DFT results

[SevenNet-l3i5+D3(BJ) (machine-learned potential)] YPb₂TaO₆ (yttrium lead tantalum oxide) (Amm2, No. 38): lowest zone-center optical phonon frequency (negative if imaginary) = 38.73 cm⁻¹